According to LAK on r2SCAN geometries, an O atom (neighbours Zn at 1.88 Å (which has 4 O), In at 2.07 Å (4 O), In at 2.18 Å (5 O); 3.01 Å from the defect) at an O vacancy holding one H (charge 0; as H on metal; the missing O was bonded to 4 In; nearest metals In at 2.1 Å, In at 2.2 Å, In at 2.6 Å, In at 2.7 Å and Ga at 3.6 Å) in underdense amorphous InGaZnO4 of density 5.53 g/cm³ (remark: a learned potential made the glass; this form is never the stable one in HSE06) has a s-like net spin within the atom's PAW radius of 0.003 electrons and a p-projected spin density integrated over the atomic PAW sphere of 0.057 electrons.